| Compound | Space group | Case | Method | Remark | E_surf [J m⁻²] |
|---|---|---|---|---|---|
| Cu6Al | R-3m | (11-20) face, film thickness 6.5 Å | r2SCAN+D3(BJ)-ATM | doubtful: it includes the strain energy of another functional's geometry | 1.81 |
| BaCa3Pd | P6_3/mmc | (10-10) face, film thickness 14.1 Å | PET-MAD-S 1.6 (machine-learned potential) | - | 0.36 |
| Fe3Al2Ge | P63/mmc | (10-10) surface, 12.6 Å film | HSEsol | doubtful: it includes the strain energy of another functional's geometry | 1.72 |
| Ta11W | Cmmm | (0 1 0) face, film thickness 6.9 Å | DFT (r2SCAN) | - | 2.63 |
| Zr5Mo | P4/mmm | (110) surface, 7.0 Å film | DFT (r2SCAN) | - | 1.62 |
| La6PtSe5 | C2/m | (0 1 0) face, film thickness 19.1 Å | PET-OMat-S (machine-learned potential) | - | 0.72 |
| ZrNiGe | P4/nmm | (1 0 0) face, film thickness 13.3 Å | DFT (r2SCAN) | - | 2.17 |
| NiCu8 | I4/mmm | (0 0 1) face, film thickness 7.1 Å | hybrid DFT (HSE06) | doubtful: it includes the strain energy of another functional's geometry | 1.50 |
| Ag2Cu3 | R-3m | (0001) face, film thickness 10.7 Å | hybrid DFT (HSE06) | doubtful: it includes the strain energy of another functional's geometry | 0.72 |
| CsHgInCl6 | P312 | (11-20) face, film thickness 13.5 Å | hybrid DFT (HSE06) | - | 0.07 |
| Ti2Co2Pd | P4/mbm | (1 0 1) face, film thickness 5.3 Å | DFT-PBEsol | - | 2.33 |
| K2Li2SnTe4 | Fmm2 | (1 1 0) face, film thickness 8.6 Å | hybrid DFT (HSE06) | doubtful: it includes the strain energy of another functional's geometry | 0.17 |